According to PBEsol ΔSCF on r2SCAN+rVV10 geometries, a surface Zn atom (bonded to 3 O and F; 1.3 Å below the surface's top heavy atom; one of 6 alike) of fluorinated wurtzite ZnO(0001), with 5.6 bridging F per nm² (remark: its lab check passed, but had no case like this; the slab has an unscreened polarization field; the slab's own field lowers the top's lines by roughly 0.2 eV against the substrate's) has a Zn 2p3/2 CLS relative to the substrate component of 0.27 eV.

According to r2SCAN ΔSCF on r2SCAN+rVV10 geometries, a surface Zn atom (bonded to 4 O; 2.6 Å below the adsorbate-free surface's top heavy atom) beside the adsorbed product of the step O-ZrCl3* + H2O → O-ZrCl2(OH)* + HCl (earlier: ZrCl4 binds at O-H and loses Cl as HCl) on a-InGaZnO4 with OH coverage of 6.9 nm⁻² (surface concentration Γ = 0.86 nm⁻²) (remark: its lab check passed, but had no case like this; one small patch, and a learned potential made the glass; the surface is metastable, as it has a lower form; the product may have lower forms) has a Zn 2p3/2 CLS relative to the substrate component of 0.02 eV, an initial-state component of the Zn 2p3/2 binding energy shift with respect to the substrate line of -0.05 eV and a Zn 2p3/2 XPS shift due to final-state effects, measured from the substrate's own peak of 0.07 eV.